crystal  space group  system  functional  remark  calculated bandgap [eV]  experiment
MoO9W2  Cmmm  -2.25% (001) biaxial strain, out-of-plane dimension fixed  LAK  -  0.75  -
Fe3RuSi4  R3  (0001) plane strained biaxially by +1%  HSE06  doubtful: the step to a band edge, which was taken from another method's bands, may not hold here  1.27  -
Mn2Se4Zn  Fd-3m  uniaxial strain ∥ [001]: +0.5%  PW91  -  0.00  -
Sn3GeO8  Pmmm  -1.5% biaxial strain in the (001) plane  HSE06@PBE  -  2.90  -
ordered In0.5Al0.5N  P3m1  -  WC  -  0.99  In0.5Al0.5N (alloy, wurtzite, P63mc): optical gap 2.56 eV (film, sputtered on sapphire, degenerate n-type 10^20-10^21 cm-3, Burstein-Moss shifted)
Li2PdH4  I4/mmm  -  HSE06@PBE  -  2.36  -
FePd2Pt  Pmmm  uniaxial strain ∥ [010]: -0.8%  PBEsol  -  0.00  -
Ag9BiInSn  P3m1  -  PW91  -  0.00  -